First-principles data

formula, space group, system, method, remark, result
the second transition state in the aqueous cleavage of the Si-Ge bond of SiH2(OH)-GeH3 (a cluster model of SiGe) by OH⁻, -, "3 further explicit waters, etchant at 1 mol/L, associative path; at this point: Si-Ge breaks", ωB97M-V/SMD//B3LYP-D4, -, WBI of the Si–Ge bond to the leaving group 0.40; IAO charge on the central Si atom 1.23 e; IAO partial charge of the leaving germanium atom -0.26 e
90° head-to-tail DW on (011) in o-HfO2 (Pca2_1), -, "a twin that exchanges b and c, by the operation (-a,c,b)", r²SCAN, not checked against measurements, "domain wall energy 616.2 mJ/m²; Eb for whole-wall migration by one step, oxygen staying within its cation tetrahedron 134.7 mJ/m²; polarisation jump ΔP across the wall, oxygen not leaving its cation tetrahedron 73.9 μC cm⁻²"
HCHO* → CH2* + O* on Al/Ni-terminated NiAl(110), -, -, harmonic transition-state theory on optB88-vdW//rev-vdW-DF2, the same calculation in rev-vdW-DF2 missed its lab check on barriers, "log10 kf(200 °C) in s⁻¹ 7.0; log10 kf(300 °C) in s⁻¹ 8.1; log10 kf(400 °C) in s⁻¹ 8.9; log10 kb (s⁻¹ per site, unit coverages) at 300 °C 2.9; log10 of the reaction probability per gas-surface collision at 300 °C 0.0"
(2×1)-reconstructed Si(100) with each dimer atom capped by a single H compared with amorphous SiO2 bearing 4.1 OH/nm², -, "initial uptake of SiH4 with no inhibitor, gas-phase precursor at a pressure of 10 Pa", transition-state theory on r2SCAN+rVV10 (no better than guessing on published processes), "this method missed its lab check on sticking probabilities; first steps on ideal surfaces, not a film's selectivity; one patch of a glass that a learned potential made; the slab has a lower form; this approach missed its lab check on selectivity", log10 uptake selectivity (rate on H-terminated Si over rate on SiO2) at 400 °C -6.7; log10 uptake selectivity (rate on H-terminated Si over rate on SiO2) at 500 °C -5.6; log10 uptake selectivity (rate on H-terminated Si over rate on SiO2) at 600 °C -4.8
amorphous In-Ga-Zn oxide (In:Ga:Zn = 1:4:1), -, "O atom (bonded to 4 Ga; 3.11 Å from the defect) at an O vacancy holding two H (charge +2; as one H on metal and a hydroxyl; the missing O was bonded to 3 Ga; nearest metals Ga at 1.8 Å, Ga at 2.4 Å, Ga at 2.8 Å, Ga at 2.9 Å and Ga at 3.1 Å)", r²SCAN, "not checked against measurements; a learned potential made the glass; without the cell's charged background, about 0.2 eV higher per unit of positive charge; with the core hole its sign may differ", "O 1s binding energy shift without final-state effects, relative to the O average in the defect-free film 0.44 eV; O 1s binding energy shift without final-state effects, relative to the same atom in the absence of the defect 0.32 eV"
"Sc-doped layered hexagonal GaN (50% of cation sites, layers held flat)", -, "+3% biaxial strain relative to the wurtzite phase's (0001) plane, one Ga24Sc24N48 SQS cell", PBEsol, the same calculation in HSE06 missed its lab check, theoretical energy gap (counting any defect levels) 1.33 eV
cubic MgAg2In, No. 225, "J ⟂ [1-10] within the (110) surface plane, single crystal, Fuchs-Sondheimer-type diffuse surfaces with p = 0", r2SCAN + a Boltzmann size-effect model, not checked against measurements; its bulk resistivity comes from a calculation that missed its lab check; the lattice has imaginary phonons at 295 K in one or more functionals, "295 K resistivity of a square nanowire, 5 nm × 5 nm cross-section 29.5 μΩ·cm; 295 K resistivity of a square nanowire, 10 nm × 10 nm cross-section 18.1 μΩ·cm; 295 K resistivity of a square nanowire, 20 nm × 20 nm cross-section 12.3 μΩ·cm"
SiF2N(CH3)2(a) → N(CH3)2(a) + SiF2(a) at the Si-terminated Mo3Si(110) surface, -, -, r2SCAN+rVV10//rev-vdW-DF2, the same calculation in rev-vdW-DF2 missed its lab check, forward activation barrier from the adsorbed reactant 0.97 eV
reaction Al(N(CH3)2)I2* → Al(N(CH3)2)I* + I* on Al-terminated θ-CuAl2(001), -, -, rev-vdW-DF2, -, "Al-I separation at the saddle point for the dissociating bond 3.38 Å; rigid-slab imaginary frequency at the first-order saddle point, given as a positive number 42 1/cm; net Bader charge of the adsorbate at the transition state -1.32 e; zero-point energy contribution to the forward activation barrier -0.01 eV"
rutile SnO2, -, Mo_i center, r²SCAN, the spin is unsure; a lower state may be missing, "number of unpaired electrons (q = +3) 3; number of unpaired electrons (q = +2) 2; local magnetic moment on the Mo atom in charge state +3, within its PAW sphere 2.44 μB; local magnetic moment on the Mo atom in charge state +2, within its PAW sphere 1.86 μB"
bare Ru(0001), -, "reaction Ru(tmm)(CO)3 → Ru(tmm)(CO)2* + CO* (Ru(tmm)(CO)3 = tricarbonyl(trimethylenemethane)ruthenium) at a full inhibitor layer of iodoethane (bound by EtI → C2H4* + I* + ½ H2; 2.5 per nm²), 1.57 nm² cell, gas at 10 Pa", transition-state theory on r2SCAN+rVV10, "not checked against measurements; from a constrained structure, not a true saddle; the inhibitors move aside, over an unknown barrier; the top may be a constrained point on the way into the layer; with estimated vibrations", "base-10 logarithm of the per-site net rate in s⁻¹ at 150 °C, assuming no competing reactions -7.4; base-10 logarithm of the per-site net rate in s⁻¹ at 250 °C, assuming no competing reactions -6.1; base-10 logarithm of the per-site net rate in s⁻¹ at 350 °C, assuming no competing reactions -5.3"
splitting of adsorbed SiH3Cl into adsorbed SiH3 and one chlorine adatom on the silicon-terminated (10-11) plane of hexagonal MoSi2, -, -, RPBE//rev-vdW-DF2, not checked against measurements, ΔrE for separately adsorbed species -0.57 eV